{"formula": "Ruddlesden–Popper Sr3Ti2O7", "sg": "I4/mmm", "case": "+1% biaxial strain in the (001) plane", "xc": "rigid-ion Morse (force field)", "energy relative to the unstrained cell [meV/atom]": 1.683, "mean in-plane stress, positive in tension [GPa]": 2.018}